Computed values

orthorhombic cesium bromodiiodide (Pnma, orthorhombic) / DFT-HSE06 / calculated largest eigenvalue gap in the neighborhood of the Fermi level 2.910 eV / calculated energy gap between occupied and unoccupied states 2.910 eV
HfNbSn2S8, neutral Hf antisite on the Sn site (Hf(Sn)) (site 1 of 2) in a sheet, supercell of 36 atoms / DFT-HSE06 (remark: doubtful) / work function 5.70 eV